Relaxed structures from a DFT study of Sn on Ir's site at the 1/2⟨110⟩ 60° dislocation in Ir (Fm-3m)

They can include metastable forms and reference structures, such as a clean host or a free molecule. Learned potentials proposed many of the starting structures, and made any amorphous part.

The defect in the dipole's cell (Ir629Sn), relaxed in PBEsol with the first 426 atoms held:
630
Lattice="41.2196 0 -0.6772 1.2199 26.5685 0.7014 0 0 8.1259" pbc="T T T"
Ir 24.336 1.26 -0.314
Ir 26.027 3.374 -0.24
Ir 32.51 5.323 -0.163
Ir 27.737 5.492 -0.171
Ir 22.82 5.698 -0.175
Ir 40.429 3.069 -0.131
Ir 37.247 5.254 -0.142
Ir 34.148 7.5 -0.118
Ir 38.822 7.468 -0.115
Ir 29.502 7.641 -0.119
Ir 24.94 7.872 -0.109
Ir 20.484 8.04 -0.073
Ir 35.735 9.694 -0.085
Ir 40.367 9.702 -0.11
Ir 31.114 9.81 -0.072
Ir 26.536 10.019 -0.053
Ir 16.011 7.983 0.024
Ir 21.998 10.23 -0.01
Ir 28.119 12.183 -0.007
Ir 23.564 12.403 0.025
Ir 17.475 10.246 0.074
Ir 19.005 12.484 0.07
Ir 25.146 14.57 0.064
Ir 15.953 14.682 0.139
Ir 20.551 14.695 0.09
Ir 22.118 16.889 0.12
Ir 12.946 10.178 0.213
Ir 14.444 12.432 0.158
Ir 11.351 14.57 0.23
Ir 23.715 19.074 0.159
Ir 11.497 7.925 0.259
Ir 9.859 12.287 0.304
Ir 23.893 25.694 0.313
Ir 8.376 9.992 0.387
Ir 5.27 12.09 0.448
Ir 6.76 14.384 0.36
Ir 2.274 7.549 0.544
Ir 6.922 7.704 0.468
Ir 3.773 9.811 0.503
Ir 2.463 0.949 0.604
Ir 3.997 3.19 0.607
Ir 0.762 5.301 0.563
Ir 5.506 5.436 0.586
Ir 0.671 11.952 0.553
Ir 7.292 1.122 0.678
Ir 8.803 3.365 0.669
Ir 10.305 5.602 0.677
Ir 12.145 1.304 0.775
Ir 17.028 1.386 0.948
Ir 13.699 3.519 0.879
Ir 21.9 1.357 1.022
Ir 18.641 3.585 1.041
Ir 23.597 3.489 1.104
Ir 15.245 5.711 1.092
Ir 34.88 5.274 1.2
Ir 39.614 5.263 1.228
Ir 30.131 5.398 1.186
Ir 25.317 5.599 1.183
Ir 20.22 5.746 1.175
Ir 36.484 7.469 1.239
Ir 41.159 7.496 1.235
Ir 31.819 7.558 1.235
Ir 27.206 7.746 1.238
Ir 18.258 8.008 1.315
Ir 22.705 7.995 1.259
Ir 33.421 9.737 1.276
Ir 38.051 9.682 1.26
Ir 28.818 9.905 1.289
Ir 24.265 10.141 1.319
Ir 19.733 10.259 1.379
Ir 25.842 12.299 1.363
Ir 21.284 12.469 1.398
Ir 22.851 14.649 1.43
Ir 5.482 23.209 1.39
Ir 6.988 25.452 1.382
Ir 13.752 7.978 1.495
Ir 15.216 10.219 1.49
Ir 16.726 12.467 1.462
Ir 13.652 14.636 1.533
Ir 18.251 14.704 1.465
Ir 24.428 16.827 1.468
Ir 15.171 16.891 1.512
Ir 19.802 16.921 1.481
Ir 12.038 19.034 1.535
Ir 16.707 19.131 1.51
Ir 21.382 19.122 1.511
Ir 8.789 21.141 1.481
Ir 13.537 21.285 1.504
Ir 18.272 21.353 1.531
Ir 10.291 23.387 1.456
Ir 15.081 23.522 1.514
Ir 11.82 25.629 1.454
Ir 12.154 12.372 1.579
Ir 9.054 14.484 1.645
Ir 10.546 16.768 1.584
Ir 7.398 18.868 1.626
Ir 23.007 21.306 1.554
Ir 24.653 23.467 1.613
Ir 19.867 23.557 1.579
Ir 16.652 25.742 1.564
Ir 21.483 25.749 1.647
Ir 9.222 7.81 1.74
Ir 10.664 10.097 1.656
Ir 7.565 12.187 1.735
Ir 5.95 16.577 1.71
Ir 6.079 9.893 1.807
Ir 4.466 14.286 1.794
Ir 1.602 3.119 1.934
Ir 3.131 5.362 1.928
Ir 4.603 7.618 1.871
Ir 1.461 9.747 1.895
Ir 2.972 12.011 1.86
Ir 4.875 1.031 1.997
Ir 6.399 3.274 1.99
Ir 7.892 5.521 1.958
Ir 9.719 1.218 2.072
Ir 11.224 3.461 2.081
Ir 14.583 1.353 2.225
Ir 19.468 1.397 2.347
Ir 16.165 3.555 2.34
Ir 12.782 5.647 2.277
Ir 24.336 1.26 2.395
Ir 21.138 3.581 2.435
Ir 26.027 3.374 2.469
Ir 32.51 5.323 2.546
Ir 27.737 5.492 2.538
Ir 17.706 5.741 2.507
Ir 22.82 5.698 2.534
Ir 40.429 3.069 2.577
Ir 37.247 5.254 2.567
Ir 34.148 7.5 2.59
Ir 38.822 7.468 2.594
Ir 29.502 7.641 2.589
Ir 24.94 7.872 2.6
Ir 20.484 8.04 2.636
Ir 35.735 9.694 2.624
Ir 40.367 9.702 2.598
Ir 31.114 9.81 2.636
Ir 16.011 7.983 2.732
Ir 26.536 10.019 2.656
Ir 21.998 10.23 2.698
Ir 28.119 12.183 2.702
Ir 23.564 12.403 2.733
Ir 4.559 25.355 2.693
Ir 17.475 10.246 2.783
Ir 19.005 12.484 2.778
Ir 25.146 14.57 2.772
Ir 15.953 14.682 2.848
Ir 20.551 14.695 2.799
Ir 17.486 16.921 2.847
Ir 22.118 16.889 2.828
Ir 6.395 21.055 2.807
Ir 11.166 21.22 2.848
Ir 7.888 23.301 2.78
Ir 12.688 23.464 2.837
Ir 9.407 25.544 2.772
Ir 12.946 10.178 2.922
Ir 14.444 12.432 2.867
Ir 11.351 14.57 2.938
Ir 12.857 16.839 2.896
Ir 9.711 18.96 2.923
Ir 14.371 19.093 2.871
Ir 19.045 19.142 2.863
Ir 23.715 19.074 2.867
Ir 15.905 21.333 2.87
Ir 20.639 21.343 2.898
Ir 17.475 23.554 2.904
Ir 14.233 25.7 2.857
Ir 11.497 7.925 2.968
Ir 9.859 12.287 3.013
Ir 8.244 16.68 2.993
Ir 22.258 23.529 2.953
Ir 23.893 25.694 3.022
Ir 19.07 25.762 2.969
Ir 8.376 9.992 3.096
Ir 6.76 14.384 3.069
Ir 5.106 18.754 3.079
Ir 6.922 7.704 3.177
Ir 3.773 9.811 3.212
Ir 5.27 12.09 3.156
Ir 2.463 0.949 3.312
Ir 3.997 3.19 3.316
Ir 0.762 5.301 3.272
Ir 5.506 5.436 3.295
Ir 2.274 7.549 3.253
Ir 0.671 11.952 3.262
Ir 7.292 1.122 3.386
Ir 8.803 3.365 3.377
Ir 10.305 5.602 3.386
Ir 12.145 1.304 3.484
Ir 13.699 3.519 3.587
Ir 17.028 1.386 3.657
Ir 21.9 1.357 3.731
Ir 18.641 3.585 3.749
Ir 23.597 3.489 3.813
Ir 15.245 5.711 3.801
Ir 34.88 5.274 3.908
Ir 39.614 5.263 3.937
Ir 30.131 5.398 3.894
Ir 25.317 5.599 3.892
Ir 20.22 5.746 3.883
Ir 36.484 7.469 3.947
Ir 41.159 7.496 3.944
Ir 31.819 7.558 3.943
Ir 27.206 7.746 3.947
Ir 18.258 8.008 4.023
Ir 22.705 7.995 3.968
Ir 33.421 9.737 3.985
Ir 38.051 9.682 3.968
Ir 28.818 9.905 3.998
Ir 24.265 10.141 4.028
Ir 19.733 10.259 4.088
Ir 25.842 12.299 4.071
Ir 21.284 12.469 4.106
Ir 22.851 14.649 4.139
Ir 5.482 23.209 4.098
Ir 6.988 25.452 4.091
Ir 13.752 7.978 4.203
Ir 15.216 10.219 4.199
Ir 16.726 12.467 4.17
Ir 13.652 14.636 4.241
Ir 18.251 14.704 4.174
Ir 24.428 16.827 4.177
Ir 15.171 16.891 4.221
Ir 19.802 16.921 4.19
Ir 12.038 19.034 4.244
Ir 16.707 19.132 4.218
Ir 21.382 19.122 4.219
Ir 8.789 21.141 4.19
Ir 13.537 21.285 4.213
Ir 18.272 21.353 4.239
Ir 10.291 23.387 4.164
Ir 15.081 23.522 4.222
Ir 11.82 25.629 4.163
Ir 12.154 12.372 4.288
Ir 10.546 16.768 4.292
Ir 7.398 18.868 4.335
Ir 23.007 21.306 4.263
Ir 24.653 23.467 4.322
Ir 19.867 23.557 4.287
Ir 16.652 25.742 4.273
Ir 9.222 7.81 4.449
Ir 10.664 10.097 4.365
Ir 7.565 12.187 4.444
Ir 9.054 14.484 4.353
Ir 5.95 16.577 4.419
Ir 21.483 25.749 4.355
Ir 6.079 9.893 4.516
Ir 4.466 14.286 4.503
Ir 1.602 3.119 4.642
Ir 3.131 5.362 4.637
Ir 4.603 7.618 4.579
Ir 1.461 9.747 4.604
Ir 2.972 12.011 4.569
Ir 4.875 1.031 4.705
Ir 6.399 3.274 4.699
Ir 7.892 5.521 4.667
Ir 9.719 1.218 4.78
Ir 11.224 3.461 4.79
Ir 14.583 1.353 4.933
Ir 16.165 3.555 5.048
Ir 12.782 5.647 4.985
Ir 24.336 1.26 5.103
Ir 19.468 1.397 5.056
Ir 21.138 3.581 5.144
Ir 26.027 3.374 5.178
Ir 27.737 5.492 5.246
Ir 17.706 5.741 5.216
Ir 22.82 5.698 5.243
Ir 40.429 3.069 5.286
Ir 32.51 5.323 5.254
Ir 37.247 5.254 5.275
Ir 34.148 7.5 5.299
Ir 38.822 7.468 5.302
Ir 29.502 7.641 5.298
Ir 24.94 7.872 5.308
Ir 20.484 8.04 5.344
Ir 35.735 9.694 5.333
Ir 40.367 9.702 5.307
Ir 31.114 9.81 5.345
Ir 16.011 7.983 5.441
Ir 26.536 10.019 5.365
Ir 21.998 10.23 5.407
Ir 28.119 12.183 5.411
Ir 23.564 12.403 5.442
Ir 4.559 25.355 5.402
Ir 17.475 10.246 5.492
Ir 19.005 12.484 5.487
Ir 25.146 14.57 5.481
Ir 20.551 14.695 5.508
Ir 22.118 16.889 5.537
Ir 6.395 21.055 5.516
Ir 7.888 23.301 5.489
Ir 12.688 23.464 5.546
Ir 9.407 25.544 5.481
Ir 12.946 10.178 5.63
Ir 14.444 12.432 5.576
Ir 11.351 14.57 5.647
Ir 15.953 14.682 5.556
Ir 12.857 16.839 5.605
Ir 17.486 16.921 5.556
Ir 9.711 18.96 5.631
Ir 14.371 19.093 5.58
Ir 19.045 19.142 5.572
Ir 23.715 19.074 5.576
Ir 11.166 21.22 5.557
Ir 15.905 21.333 5.579
Ir 20.639 21.343 5.607
Ir 17.475 23.554 5.613
Ir 14.233 25.7 5.565
Ir 11.497 7.925 5.676
Ir 9.859 12.287 5.722
Ir 8.244 16.68 5.702
Ir 22.258 23.529 5.662
Ir 23.893 25.694 5.73
Ir 19.07 25.762 5.678
Ir 8.376 9.992 5.804
Ir 6.76 14.384 5.778
Ir 5.106 18.754 5.788
Ir 6.922 7.704 5.885
Ir 3.773 9.811 5.921
Ir 5.27 12.09 5.865
Ir 2.463 0.949 6.021
Ir 3.997 3.19 6.024
Ir 0.762 5.301 5.981
Ir 5.506 5.436 6.003
Ir 2.274 7.549 5.961
Ir 0.671 11.952 5.971
Ir 7.292 1.122 6.095
Ir 8.803 3.365 6.086
Ir 10.305 5.602 6.094
Ir 12.145 1.304 6.192
Ir 13.699 3.519 6.296
Ir 17.028 1.386 6.366
Ir 21.9 1.357 6.439
Ir 23.597 3.489 6.521
Ir 18.641 3.585 6.458
Ir 15.245 5.711 6.509
Ir 34.88 5.274 6.617
Ir 39.614 5.263 6.645
Ir 30.131 5.398 6.603
Ir 25.317 5.599 6.6
Ir 20.22 5.746 6.592
Ir 36.484 7.469 6.656
Ir 41.159 7.496 6.652
Ir 31.819 7.558 6.652
Ir 27.206 7.746 6.655
Ir 18.258 8.008 6.732
Ir 22.705 7.995 6.677
Ir 33.421 9.737 6.694
Ir 38.051 9.682 6.677
Ir 28.818 9.905 6.707
Ir 24.265 10.141 6.737
Ir 19.733 10.259 6.796
Ir 25.842 12.299 6.78
Ir 21.284 12.469 6.815
Ir 22.851 14.649 6.848
Ir 5.482 23.209 6.807
Ir 6.988 25.452 6.799
Ir 13.752 7.978 6.912
Ir 15.216 10.219 6.908
Ir 16.726 12.467 6.879
Ir 18.251 14.704 6.882
Ir 24.428 16.827 6.886
Ir 15.171 16.891 6.929
Ir 19.802 16.921 6.899
Ir 16.707 19.132 6.927
Ir 21.382 19.122 6.928
Ir 8.789 21.141 6.899
Ir 13.537 21.285 6.922
Ir 18.272 21.353 6.948
Ir 10.291 23.387 6.873
Ir 15.081 23.522 6.931
Ir 11.82 25.629 6.871
Ir 12.154 12.372 6.997
Ir 13.652 14.636 6.95
Ir 10.546 16.768 7.001
Ir 7.398 18.868 7.043
Ir 12.038 19.034 6.952
Ir 23.007 21.306 6.971
Ir 24.653 23.467 7.03
Ir 19.867 23.557 6.996
Ir 16.652 25.742 6.982
Ir 10.664 10.097 7.074
Ir 9.054 14.484 7.062
Ir 5.95 16.577 7.128
Ir 21.483 25.749 7.064
Ir 9.222 7.81 7.158
Ir 6.079 9.893 7.224
Ir 7.565 12.187 7.153
Ir 4.466 14.286 7.211
Ir 3.131 5.362 7.346
Ir 4.603 7.618 7.288
Ir 1.461 9.747 7.313
Ir 2.972 12.011 7.277
Ir 4.875 1.031 7.414
Ir 1.602 3.119 7.351
Ir 6.399 3.274 7.407
Ir 7.892 5.521 7.376
Ir 9.719 1.218 7.489
Ir 11.224 3.461 7.498
Ir 14.583 1.353 7.642
Ir 12.782 5.647 7.694
Ir 19.468 1.397 7.765
Ir 16.165 3.555 7.757
Ir 21.138 3.581 7.852
Ir 17.706 5.741 7.925
Ir 4.559 25.355 8.11
Ir 6.395 21.055 8.225
Ir 7.888 23.301 8.198
Ir 9.407 25.544 8.19
Ir 12.857 16.839 8.313
Ir 17.486 16.921 8.265
Ir 9.711 18.96 8.34
Ir 14.371 19.093 8.289
Ir 19.045 19.142 8.28
Ir 11.166 21.22 8.266
Ir 15.905 21.333 8.287
Ir 20.639 21.343 8.316
Ir 12.688 23.464 8.254
Ir 17.475 23.554 8.321
Ir 14.233 25.7 8.274
Ir 8.244 16.68 8.411
Ir 22.258 23.529 8.371
Ir 19.07 25.762 8.387
Ir 5.106 18.754 8.497
Ir 34.019 0.867 -0.255
Ir 29.188 1.043 -0.29
Ir 38.85 0.856 -0.184
Ir 35.644 3.055 -0.189
Ir 30.856 3.169 -0.222
Ir 37.292 11.898 -0.065
Ir 38.825 14.129 -0.056
Ir 40.339 16.371 -0.079
Ir 41.807 18.619 -0.067
Ir 32.691 11.982 -0.033
Ir 34.265 14.153 0.001
Ir 29.708 14.353 0.036
Ir 35.824 16.348 0.025
Ir 31.283 16.506 0.078
Ir 26.728 16.741 0.107
Ir 32.87 18.648 0.133
Ir 37.324 18.587 0.083
Ir 28.342 18.903 0.156
Sn 35.242 20.878 0.212
Ir 30.141 21.056 0.212
Ir 25.376 21.24 0.207
Ir 40.268 20.882 0.288
Ir 31.901 23.161 0.286
Ir 27.051 23.382 0.27
Ir 28.727 25.502 0.339
Ir 3.665 16.476 0.443
Ir 36.925 23.046 0.363
Ir 38.509 25.237 0.445
Ir 33.591 25.281 0.367
Ir 2.172 14.209 0.514
Ir 41.798 23.078 0.485
Ir 36.429 0.843 1.129
Ir 31.607 0.944 1.078
Ir 26.764 1.153 1.053
Ir 33.254 3.095 1.146
Ir 28.448 3.267 1.123
Ir 38.035 3.049 1.19
Ir 34.991 11.921 1.307
Ir 39.591 11.912 1.264
Ir 30.399 12.072 1.334
Ir 36.547 14.113 1.33
Ir 41.104 14.158 1.252
Ir 38.08 16.349 1.335
Ir 3.973 20.987 1.34
Ir 2.137 25.284 1.275
Ir 31.983 14.233 1.373
Ir 27.43 14.465 1.405
Ir 33.552 16.389 1.409
Ir 39.554 18.609 1.388
Ir 29.014 16.633 1.45
Ir 35.09 18.537 1.47
Ir 30.625 18.794 1.505
Ir 26.036 19 1.513
Ir 32.502 20.926 1.58
Ir 37.882 20.853 1.616
Ir 27.753 21.153 1.564
Ir 29.46 23.28 1.632
Ir 34.295 23.083 1.694
Ir 31.153 25.39 1.707
Ir 26.306 25.607 1.683
Ir 2.839 18.653 1.847
Ir 39.345 23.052 1.766
Ir 36.03 25.21 1.753
Ir 0.054 0.893 1.908
Ir 1.386 16.407 1.881
Ir 40.924 25.25 1.861
Ir 29.186 1.046 2.418
Ir 1.503 20.937 2.447
Ir 34.022 0.87 2.453
Ir 38.849 0.856 2.527
Ir 35.643 3.055 2.519
Ir 30.856 3.169 2.489
Ir 37.293 11.896 2.644
Ir 40.34 16.373 2.629
Ir 41.809 18.617 2.64
Ir 32.691 11.98 2.675
Ir 34.263 14.148 2.708
Ir 38.824 14.128 2.654
Ir 29.709 14.352 2.744
Ir 35.826 16.327 2.732
Ir 3.054 23.121 2.668
Ir 31.288 16.513 2.787
Ir 26.727 16.739 2.815
Ir 37.309 18.585 2.793
Ir 32.872 18.651 2.844
Ir 28.339 18.901 2.863
Ir 35.172 20.867 2.939
Ir 30.122 21.052 2.934
Ir 25.372 21.24 2.917
Ir 40.292 20.887 3.005
Ir 31.88 23.161 3.002
Ir 27.046 23.383 2.978
Ir 28.728 25.503 3.048
Ir 36.825 22.993 3.053
Ir 38.466 25.207 3.15
Ir 33.587 25.288 3.091
Ir 2.173 14.209 3.222
Ir 3.664 16.476 3.152
Ir 41.805 23.085 3.193
Ir 36.432 0.842 3.836
Ir 31.613 0.933 3.787
Ir 26.763 1.154 3.762
Ir 28.446 3.266 3.832
Ir 38.033 3.048 3.899
Ir 33.251 3.097 3.856
Ir 34.992 11.921 4.016
Ir 39.592 11.912 3.973
Ir 30.4 12.072 4.043
Ir 36.545 14.124 4.041
Ir 41.105 14.156 3.96
Ir 38.086 16.352 4.041
Ir 2.138 25.285 3.984
Ir 31.984 14.238 4.081
Ir 27.43 14.467 4.113
Ir 33.557 16.394 4.117
Ir 39.555 18.613 4.095
Ir 3.974 20.986 4.05
Ir 29.014 16.632 4.158
Ir 35.094 18.554 4.172
Ir 30.62 18.788 4.212
Ir 26.035 19 4.222
Ir 32.612 20.938 4.278
Ir 37.82 20.859 4.301
Ir 27.756 21.154 4.273
Ir 29.458 23.283 4.341
Ir 34.347 23.034 4.38
Ir 31.146 25.393 4.415
Ir 26.307 25.607 4.391
Ir 39.346 23.044 4.47
Ir 36.031 25.208 4.465
Ir 0.052 0.891 4.616
Ir 1.387 16.406 4.59
Ir 2.841 18.652 4.555
Ir 40.919 25.247 4.567
Ir 29.187 1.046 5.129
Ir 34.024 0.869 5.163
Ir 38.851 0.857 5.233
Ir 35.643 3.056 5.228
Ir 30.854 3.171 5.194
Ir 1.495 20.939 5.154
Ir 40.341 16.372 5.338
Ir 41.811 18.614 5.347
Ir 37.292 11.899 5.35
Ir 32.692 11.98 5.384
Ir 34.263 14.148 5.419
Ir 38.824 14.13 5.361
Ir 35.828 16.326 5.435
Ir 3.057 23.121 5.375
Ir 29.708 14.352 5.453
Ir 31.287 16.51 5.496
Ir 26.727 16.74 5.524
Ir 37.307 18.59 5.504
Ir 32.867 18.649 5.551
Ir 28.339 18.901 5.573
Ir 35.261 20.845 5.613
Ir 30.124 21.051 5.616
Ir 25.372 21.239 5.622
Ir 40.298 20.883 5.704
Ir 31.89 23.16 5.7
Ir 27.046 23.382 5.687
Ir 36.845 23.002 5.775
Ir 33.585 25.29 5.787
Ir 28.728 25.502 5.757
Ir 2.173 14.209 5.931
Ir 3.665 16.476 5.86
Ir 41.805 23.085 5.903
Ir 38.47 25.213 5.857
Ir 36.429 0.842 6.543
Ir 31.605 0.948 6.497
Ir 26.763 1.153 6.47
Ir 28.447 3.267 6.541
Ir 38.035 3.049 6.608
Ir 33.253 3.095 6.564
Ir 34.991 11.921 6.725
Ir 39.59 11.912 6.682
Ir 36.547 14.112 6.75
Ir 41.104 14.157 6.669
Ir 38.081 16.352 6.749
Ir 2.14 25.285 6.692
Ir 30.399 12.071 6.75
Ir 31.982 14.232 6.791
Ir 27.429 14.465 6.822
Ir 33.551 16.385 6.826
Ir 39.556 18.61 6.798
Ir 3.975 20.986 6.758
Ir 29.013 16.633 6.866
Ir 35.087 18.511 6.851
Ir 30.624 18.796 6.921
Ir 26.036 19 6.93
Ir 32.494 20.918 6.975
Ir 37.869 20.851 6.989
Ir 27.749 21.153 6.983
Ir 29.458 23.28 7.049
Ir 34.313 23.063 7.076
Ir 31.153 25.39 7.122
Ir 26.307 25.606 7.1
Ir 39.352 23.051 7.174
Ir 36.03 25.206 7.173
Ir 0.054 0.893 7.325
Ir 1.386 16.407 7.3
Ir 2.839 18.654 7.264
Ir 40.928 25.249 7.274
Ir 1.496 20.936 7.862
Ir 3.049 23.12 8.083
